the gas-phase reaction VPhCl3 → VCl3 + Ph was studied in a collision-limit estimate on ωB97M-V//PBE0-D3(BJ) (remark: not checked against measurements; unsure, as CCSD(T) disagrees), where its log10 of an upper bound on the high-pressure rate constant in s⁻¹ (300 °C) equals 0.9.
the gas-phase reaction TiCpCl3 → TiCpCl2 + Cl was studied in a collision-limit estimate on CCSD(T)//PBE0-D3(BJ) (remark: not checked against measurements), where its log10 of an upper bound on the high-pressure rate constant in s⁻¹ (200 °C) equals -21.9, its log10 of an upper bound on the high-pressure rate constant in s⁻¹ (300 °C) equals -15.2 and its log10 of an upper bound on the high-pressure rate constant in s⁻¹ (400 °C) equals -10.4.